First-principles data

formula; system; functional; remark; Pd 3d5/2 core-level binding energy relative to EF (calibrated against one experimental peak) [eV]; Pd 3d5/2 relative binding energy (substrate line set to zero) [eV]
Pd(111) (clean surface); "surface Pd atom (bonded to 2 H and 9 Pd; 0.1 Å above the adsorbate-free surface's top heavy atom) beside reacted H2 (split into 2 × H (on Pd)), adsorbate coverage of 0.95 per nm²"; RPBE ΔSCF on r2SCAN+rVV10 geometries; other products may be lower; 335.24; 0.16